First-principles data

r2SCAN gives a 2D sheet of MoSTe (uniaxial strain εxx = +2%, x ∥ shortest lattice vector) an electron band mass of 0.58 m_e.
r2SCAN predicts that monoclinic Co4GeSi3 (space group P2_1) has a volume of 12 A^3/atom.